{"formula": "Li2ZnGeO4", "sg": "Pc", "xc": "hybrid DFT (HSE06)", "ΔE_f [eV/atom]": -1.95}
{"formula": "PtCu6", "sg": "R-3m", "xc": "DFT (r2SCAN)", "ΔE_f [eV/atom]": -0.05}
{"formula": "Ti3C2Se2", "sg": "R-3m", "xc": "DFT (r2SCAN)", "ΔE_f [eV/atom]": -1.03}
{"formula": "PdTi15S32", "sg": "R3m", "xc": "DFT (r2SCAN)", "ΔE_f [eV/atom]": -1.40}
{"formula": "AuRuTe4", "sg": "P2/m", "xc": "DFT (r2SCAN)", "ΔE_f [eV/atom]": -0.19}
{"formula": "Ta2NbB4", "sg": "Immm", "xc": "DFT (r2SCAN)", "ΔE_f [eV/atom]": -0.84}
{"formula": "Ta5Ga2C3", "sg": "R-3m", "xc": "DFT (PBEsol)", "ΔE_f [eV/atom]": -0.62}
{"formula": "Cu3Ta7O19", "sg": "P63/m", "xc": "DFT (r2SCAN)", "ΔE_f [eV/atom]": -2.67}